{"formula": "NiCuC₄N₄", "case": "sheet", "xc": "PBEsol", "largest spin moment on one atom [μB]": 0.633}
{"formula": "NbVI₆", "sg": "P-31m, trigonal", "xc": "TASK", "largest spin moment on one atom [μB]": 2.669}
{"formula": "Li₃Ce₂C₄O₁₂F", "sg": "P6₃/mmc, hexagonal", "xc": "r2SCAN", "largest spin moment on one atom [μB]": 0.969}
{"formula": "MnPdO4", "sg": "C2/m", "case": "sheet, 1 layer", "xc": "HISS", "remark": "not the ground state", "largest spin moment on one atom [μB]": 2.863}
{"formula": "Nb2MoVS8", "sg": "Pmm2", "case": "As substituting for S (next to 1 Mo and 2 Nb), 12.5% As", "xc": "HSE06+D3(BJ)", "largest spin moment on one atom [μB]": 1.440}
{"formula": "Ba6S5Te", "sg": "C2/m", "case": "neutral Ba vacancy (site 2 of 2), 36-atom cell", "xc": "r2SCAN", "remark": "doubtful", "largest spin moment on one atom [μB]": 0.551}
{"formula": "NiSiO3", "sg": "C2/c", "case": "(001) surface, 9.7 Å film", "xc": "optB88-vdW", "largest spin moment on one atom [μB]": 1.639}
{"formula": "KIrF₆", "sg": "R-3m, rhombohedral", "case": "(11-20)-oriented surface, 15.2 Å slab", "xc": "LDA", "largest spin moment on one atom [μB]": 1.187}
{"formula": "Cd2MnSbO6", "sg": "C2/m", "case": "In substituting for Cd, 1 in 8", "xc": "DD-RSH-CAM", "remark": "not the ground state; doubtful: the cell's symmetry or starting geometry may have kept it from a lower structure", "largest spin moment on one atom [μB]": 4.050}
{"formula": "VMo₂TaS₈", "sg": "P3m1, trigonal", "case": "neutral Ta_Mo center (site 2 of 2), 36 atoms per supercell", "xc": "r2SCAN", "largest spin moment on one atom [μB]": 0.979}
{"formula": "Rb₂ReI₆", "sg": "Fm-3m, cubic", "case": "(111)-oriented surface, 13.0 Å slab", "xc": "r2SCAN", "remark": "not the ground state", "largest spin moment on one atom [μB]": 2.333}
{"formula": "2H-YCuO2", "sg": "P63/mmc", "case": "W substituting for Cu, 1 in 8", "xc": "r2SCAN", "remark": "doubtful", "largest spin moment on one atom [μB]": 0.444}
{"formula": "Cu2SnSiF12", "sg": "P-1", "xc": "HSE06", "largest spin moment on one atom [μB]": 0.876, "energy of mixing from CuSiF6 and CuSnF6 in the P-1 structure [meV/atom]": 10.99}
{"formula": "YMnAu₄", "sg": "P4/mmm, tetragonal", "case": "(110)-oriented surface, 5.0 Å slab", "xc": "PBEsol", "largest spin moment on one atom [μB]": 4.157}
{"formula": "InMnGaF₆", "sg": "P312, trigonal", "xc": "Hartree-Fock", "largest spin moment on one atom [μB]": 4.607}
{"formula": "Ca2RhF8", "sg": "C2/m", "xc": "r2SCAN", "largest spin moment on one atom [μB]": 0.619}
{"formula": "SrV3O8", "sg": "C2/m", "case": "(100) surface, 8.6 Å film", "xc": "r2SCAN", "largest spin moment on one atom [μB]": 0.599}
{"formula": "BaCaRu₂O₈", "sg": "P-1, triclinic", "xc": "PBEsol", "largest spin moment on one atom [μB]": 0.858}
{"formula": "ZnMnSiO₅", "sg": "P-1, triclinic", "xc": "r2SCAN", "remark": "not the ground state", "largest spin moment on one atom [μB]": 2.641}
{"formula": "La₃LuO₆", "sg": "Pm, monoclinic", "case": "neutral Vac_La center (site 2 of 3), 30 atoms per supercell", "xc": "optB86b-vdW", "largest spin moment on one atom [μB]": 0.510}
{"formula": "orthorhombic GdAlO₃", "case": "(100)-oriented surface, 8.0 Å slab", "xc": "EV93", "largest spin moment on one atom [μB]": 6.757}
{"formula": "BaCu₃O₄", "sg": "Cmmm, orthorhombic", "case": "Ti_Cu center (site 1 of 2), 1 out of 12", "xc": "PBEsol", "remark": "doubtful", "largest spin moment on one atom [μB]": 0.460}
{"formula": "SrIrCoO6", "sg": "P312", "case": "(11-20) surface, 7.6 Å film", "xc": "PBEsol", "remark": "doubtful", "largest spin moment on one atom [μB]": 1.532}
{"formula": "Ca₂MnO₃", "sg": "P-3m1, trigonal", "case": "Bi_Mn center, 1 out of 4", "xc": "optPBE-vdW", "largest spin moment on one atom [μB]": 4.262}